According to DFT-PBEsol, a magnesium dopant on a sodium site (site 2 of 2) in Na2CaSnBr6 (space group R3, #146) (site fraction 1/6) (remark: doubtful: two programs disagree under PBEsol) has a largest single-site spin moment (m_max) of 0.360 μB. According to HSEsol, a (001)-oriented surface of Fe5Co6Al (space group Immm, #71) (thickness t = 17.9 Å) (remark: doubtful: it includes the strain energy of another functional's geometry) has a surface formation energy of 3.10 J/m². According to DFT-HSE06, TiS (space group P63/mmc, #194) has an electronic density of states near the Fermi level (within about 0.4 eV) of 0.362 states/eV per atom. At the r2SCAN+rVV10 level, a scandium dopant on a zirconium site in ZrIr2Pd (space group P4/mmm, #123) (site fraction 1/8) shows an electronic density of states near the Fermi level (within about 0.4 eV) of 0.655 states/eV per atom. At the vdW-DF-cx level, an isolated sheet of Hf2TaS4Se2 (space group C2/m, #12) (1-layer-thick film) shows an electronic density of states near the Fermi level (within about 0.2 eV) of 0.347 states/eV per atom. At the DFT-r2SCAN level, a neutral vacancy on the platinum sublattice in Y2PtNiC (space group P4/mmm, #123) (30-site supercell) shows an electronic density of states near the Fermi level (within about 0.4 eV) of 0.488 states/eV per atom. According to DFT-r2SCAN, the (11-20) surface of PtPd2Te3Se3 (space group P3m1) (7.8 Å film) has an avg. NN distance r_NN of 2.545 Å, a z_max − z_min of the slab's atomic positions of 6.577 Å and a shortest interatomic contact of 2.423 Å. At the DFT-PBEsol level, a (11-20)-oriented surface of Co3PdNi (space group R3m, #160) (thickness t = 6.4 Å) shows a vacuum work function of 4.61 eV.